Calculated properties

MACE-MPA-0 (machine-learned potential) predicts that YMn6SnGe5 (space group P-6m2) has a bulk modulus of 103 GPa.
PET-OMAD-S (machine-learned potential) predicts that a neutral Te vacancy (site 7 of 7) in Mo4SeTe7 (space group Pm) (24-atom cell, from the pure elements) (remark: doubtful: it includes the strain energy of another functional's geometry) has a formation energy of 2.9 eV.
DFT (PBEsol) gives a neutral Y-on-Sc antisite (site 1 of 2) in YSc2InN4 (space group I-4m2) (32-atom cell, from the pure elements) a formation energy of 0.4 eV.
HSE06 hybrid DFT gives the point defect Ba<sub>Rb</sub> in Mo<sub>3</sub>RbTe<sub>3</sub> (space group No. 176) (1 of 4 replaced) a largest spin moment on one atom of 0.221 μB.
HSE06@PBE gives a (0001)-oriented α-quartz silicon dioxide surface (space group No. 154) (d<sub>slab</sub> = 9.1 Å) an ionization potential of 9.8 eV. Measurements on SiO2 (amorphous) find an ionisation energy of 9.4 eV.
r2SCAN+rVV10 predicts that 2H-tungsten disulphide (remark: doubtful: it includes the strain energy of another functional's geometry) has a formation energy of -1.0 eV/atom. Measurements on WS2 (P63/mmc) find a formation enthalpy of -259.4 kJ/mol (hexagonal, 298 K).
PBEsol+D3 predicts that a (100)-oriented BiCuSCl<sub>2</sub> surface (space group No. 63) (d<sub>slab</sub> = 6.0 Å) has an ionization potential of 5.9 eV.
DFT (PBEsol) gives the (001) surface of Ta2NbSi6 (space group C222) (13.1 Å film) a density of states within about 0.2 eV of the Fermi level of 0.652 states/eV per atom.
DFT (PBEsol) gives a neutral S vacancy (4-fold site) in covellite CuS (space group P63/mmc) (36-atom cell, S-rich) a formation energy of 2.0 eV.
DFT (PBEsol) predicts that a (110) thin film of cobalt disilicide (CoSi<sub>2</sub>) (approx. thickness 11 Å, Pt instead of the outermost Si) has a density of states within about 0.2 eV of the Fermi level of 0.641 states/eV per atom.
revPBE gives Hf<sub>3</sub>Sc (space group No. 194) a calculated band gap of 0.0 eV.
DFT (PBE) predicts that a (001) thin film of germanium oxide (GeO<sub>2</sub>) (approx. thickness 9 Å, Se instead of the outermost O) has a work function of 5.0 eV.
r2SCAN meta-GGA gives a (0001) film of VSi2 (about 8 Å thick) a density of states within about 0.2 eV of the Fermi level of 0.356 states/eV per atom, a spin polarisation near the Fermi level of -15.38 % and a largest spin moment on one atom of 1.336 μB.
PET-OMat-S (machine-learned potential) predicts that a neutral Sn vacancy (site 2 of 2) in SnSSe (space group R3m) (24-atom cell, from the pure elements) has a formation energy of 5.0 eV.
DFT (PBE) predicts that the (11-20) surface of In2Ga2PAs3 (space group R3m) (10.2 Å film) has an ionization potential of 4.9 eV.
HSE06@PBE gives Mg3ZnO4 (space group C2/m) a calculated band gap of 5.1 eV.
HSE06@PBE predicts that the (100) surface of Ga5P2As3 (space group Imm2) (5.9 Å film) has an electron affinity of 4.6 eV.
r2SCAN meta-GGA predicts that a (100)-oriented WTaGe<sub>2</sub>Si<sub>2</sub> surface (space group No. 12) (d<sub>slab</sub> = 8.2 Å) (remark: doubtful: it includes the strain energy of another functional's geometry) has a surface energy of 1.8 J/m2.
r2SCAN+D3(BJ) predicts that the neutral point defect v<sub>Sr</sub> in TiZrSr<sub>2</sub>O<sub>6</sub> (space group No. 87) (supercell of 40 atoms) has a calculated widest gap near the Fermi level of 3.091 eV and a calculated gap between filled and empty levels of 0.000 eV.
DFT (PBEsol) predicts that the point defect Ag<sub>Au</sub> in AuPd (space group No. 166) (1 of 16 replaced) has a substitution energy of -0.1 eV.
MACE-MPA-0 (machine-learned potential) gives In<sub>4</sub>SbP<sub>3</sub> (space group No. 215) a shear modulus (Hill average) of 23.23 GPa, a Young's modulus (Hill average) of 61.57 GPa, an elastic constant C11 of 78.39 GPa, an elastic constant C12 of 48.83 GPa, an elastic constant C44 of 31.46 GPa and a Poisson's ratio (Hill average) of 0.325.
r2SCAN meta-GGA predicts that a (100)-oriented Z-phase CrNbN surface (d<sub>slab</sub> = 7.5 Å) (remark: doubtful: the cells may be in different spin or electronic states, so their differences needn't come from the stated change) has a work function of 4.0 eV.
PBE+D3 gives the point defect Ga<sub>Al</sub> (site 1 of 2) in Al<sub>4</sub>Li<sub>9</sub> (space group No. 2) (1 of 8 replaced) (remark: doubtful: it includes the strain energy of another functional's geometry) a substitution energy of -0.5 eV.
r2SCAN meta-GGA gives the neutral point defect v<sub>In</sub> in epsilon-InAu<sub>3</sub> (Au-rich limit, 32-atom supercell) (remark: doubtful: it includes the strain energy of another functional's geometry) a formation energy of 0.4 eV.